Calculated properties

The etch step (*O)3Si(SH) + HF(g) → (*O)3SiF + H2S(g) (HF replacing SH) on α-cristobalite SiO$_{2}$(101) surface with 4.9 single silanols/nm² (1.63 nm² surface cell) was studied in HSE06-D3(BJ)//r2SCAN+rVV10 with a CCSD(T) cluster correction (remark: not checked against measurements), where its energy change on adsorption of the intact reactant (negative if bound) equals -0.41 eV, its net energy change from isolated reactants to isolated products equals -0.74 eV, its relative energy of the adsorbed product state (separated reactants = 0) equals -1.03 eV and its desorption energy of the gas-phase product equals 0.29 eV. Within r2SCAN+rVV10, one Ne atom in hydrogenated amorphous silicon carbonitride (SiCN:H) with 21% H (modelled as Si46N32C26H28) (remark: not checked against measurements; the glass is a bond-switching model; in some cells the top is approximate, as no saddle converged, or counted from a lower form of the glass) is found to have a median E$_{a}$ for diffusion (highest transition state on the easiest route through the glass vs. the most stable site, n = 5 cells) of 1.13 eV and a ZPE-corrected E$_{a}$ for diffusion (energy maximum on the lowest-barrier route through the amorphous solid, relative to the deepest site, median of 5 cells) of 1.14 eV. RhO(CH2CHCHCH2) adsorbed on Rh(111) was studied in rev-vdW-DF2, where its d$_{min}$(Rh_ads-Rh_surf) equals 2.58 Å, its smallest bond length between C of the adsorbate and Rh of the surface equals 2.17 Å, its smallest bond length between O of the adsorbate and Rh of the surface equals 2.00 Å, its r$_{max}$(C–C), adsorbate-internal bonds equals 1.47 Å, its maximum Rh–C bond distance in the adsorbate equals 2.14 Å and its d_Rh–O of the adsorbed species equals 1.98 Å. Within DD-r2SCAN, a vacancy of O next to interstitial H in β-Ga2O3 (C2/m) (on the O site with 3 Ga neighbours at a mean 1.91 Å, net spin 1 μB at charge +2 and 0 μB at charge +1, in a metastable form at charge +2) (remark: one charge is never the lowest (negative U); the pair isn't bound at some charges; the host also self-traps holes; such values missed their lab check) is found to have a vertical excitation energy from the VBM to the defect level, initial charge state +2 of 2.20 eV. the aqueous cleavage of the Si-O bond of Si(OSiH3)3-OH (a cluster model of SiO2) by HF with H3PO4 (3 further explicit waters, etchant at 1 mol/L, its parts already together, associative path) was studied in ωB97M-V/SMD//B3LYP-D4 (remark: this method missed its lab check; in ωB97M-V/SMD it lies below a neighboring minimum, so is no barrier from that side), where its relative Gibbs energy of TS2 (hydrogen transfer, 25 °C, separated reactants as zero) equals 39.5 kJ/mol and its ΔG(TS3, 2 H transfers) vs. separated reactants at 25 °C equals 37.5 kJ/mol. AlN:Lu (33.3 cat%), layered hexagonal structure with the layers fixed flat (Al$_{32}$Lu$_{16}$N$_{48}$ SQS supercell, one configuration, coherent with wurtzite (0001) at +3% biaxial strain) was studied in DFT (LDA) (remark: not checked against measurements), where its relative energy with respect to the wurtzite film equals 119.5 meV per formula unit. An O atom (bonded to 3 In and 1 Zn; 3.18 Å from the defect) at an O vacancy holding two H (charge +2; as one H on metal and a hydroxyl; the missing O was bonded to 1 In and 3 Zn; nearest metals Zn at 1.8 Å, In at 2.0 Å, Zn at 2.4 Å, Zn at 2.4 Å and In at 3.6 Å) in amorphous In-Ga-Zn oxide (In:Ga:Zn = 5:1:6) was studied in HSE06 on r2SCAN geometries (remark: such values missed their lab check; a learned potential made the glass; includes a lasting rearrangement of the glass), where its NQCC C_Q for ¹⁷O equals 2.38 MHz. an extra Ru atom in amorphous SiO2 with one OH group to six Si (Fermi level at mid-gap) was studied in r2SCAN+rVV10 on r2SCAN geometries (remark: not checked against measurements; the glass is a bond-switching model), where its charge state with the lowest formation energy equals 1 e. Within transition-state theory on rev-vdW-DF2//r2SCAN+rVV10, the reaction MoCl5 → MoCl4* + Cl* at a full inhibitor layer of 1-hexene (bound by BuCHCH2 → C6H11* + ½ H2; 0.7 per nm²) on bare Mo(110) surface (supercell area 1.54 nm², p$_{gas}$ = 10 Pa) (remark: not checked against measurements; an upper limit; other bonds change too; with estimated vibrations) is found to have a log₁₀ of the net reaction rate per surface site (s⁻¹) at 250 °C, side reactions ignored of 4.1, a log₁₀ of the net reaction rate per surface site (s⁻¹) at 400 °C, side reactions ignored of 4.1 and a log₁₀ of the net reaction rate per surface site (s⁻¹) at 550 °C, side reactions ignored of 4.0. Within r2SCAN with half a core hole, an O atom (neighbours Ga at 1.87 Å (which has 4 O), Ga at 1.91 Å (5 O), In at 2.14 Å (4 O); 3.65 Å from the defect) at an O vacancy (charge 0; the missing O was bonded to 2 In and 2 Zn; nearest metals In at 2.1 Å, In at 2.1 Å, Zn at 2.5 Å, Zn at 2.6 Å and Ga at 3.7 Å) in amorphous InGaZnO4 of low density (5.24 g/cm³) (remark: such values missed their lab check; a learned potential made the glass; includes a lasting rearrangement of the glass) is found to have a ΔE$_{onset}$ (O K-edge XAS, relative to the same atom without the defect) of 0.65 eV and a ΔE$_{centroid}$ (O K-edge XAS, relative to the same atom without the defect) of 0.61 eV. the gas-phase dissociation tBu-amd⁻ → CH3C(N)NC(CH3)3⁻ + tBu (parent molecule: the neutral radical of the N,N'-di-tert-butylacetamidinato ligand) was studied in ωB97M-V//ωB97X-D3(BJ) (remark: not checked against measurements), where its dissociation energy at 0 K equals 2.89 eV. the gas-phase dissociation Hf(MeCp)(NMe2)⁻ → Hf(MeCp)⁻ + NMe2 was studied in ωB97M-V//ωB97X-D3(BJ) (remark: not checked against measurements; a ground state's spin is unsure), where its dissociation energy at 0 K equals 3.92 eV.